Ca2SiSe2S2 (space group #9)
functional: DFT-r2SCAN
formation enthalpy: -1.65 eV per atom

HgZn3STe3 (space group #156), under biaxial strain of +2.4% in the (10-10) plane
functional: DFT-r2SCAN
V/N: 28.6 Å^3/atom

RuAsTe (space group #14)
functional: DD-RSH-CAM+SOC
calculated direct gap E_g,dir: 1.688 eV

CsBaN3O6 (space group #146)
functional: PBEsol+D3(BJ)
V/N: 18.0 Å^3/atom

TaVMn (space group Imma)
functional: DFT-r2SCAN
lattice parameter along the a axis: 4.955 angstrom
cell parameter along the b axis: 4.993 angstrom
cell length c: 6.731 angstrom
D_calc: 11.44 g/cc
mean nearest-neighbor separation: 2.548 angstrom

Rb3GaF6 (space group #2)
functional: PET-MAD-S 1.6+D3(BJ) (machine-learned potential)
V/N: 17.8 Å^3/atom

IrPt3Rh4 (space group #166), pressure: 3 GPa
functional: DFT-PBEsol
V/N: 14.0 Å^3/atom

In7NP6 (space group #119)
functional: DFT-r2SCAN
remark: without LO-TO splitting
highest phonon wavenumber at q = 0 (without LO–TO splitting): 402 cm⁻¹

BaInZn2Ge (space group #44)
functional: DFT-PBEsol
V/N: 22.7 Å^3/atom

EuNiZnAl2 (space group #107)
functional: DFT-r2SCAN
N(E) within ~0.2 eV of E_F: 1.077 states/eV per atom
near-E_F spin polarization: 44.41 %
polycrystalline shear modulus in the Voigt-Reuss-Hill approximation: 36.64 GPa
modulus of elasticity (Hill average): 95.05 GPa
elastic stiffness c11: 115.1 GPa
elastic stiffness c12: 53.21 GPa

CaScPO (space group #51)
functional: r²SCANh
V/N: 19.8 Å^3/atom

Ca2TiO4 (space group #139)
functional: HSE06+BSE
RI at 589 nm (incl. excitons): 2.227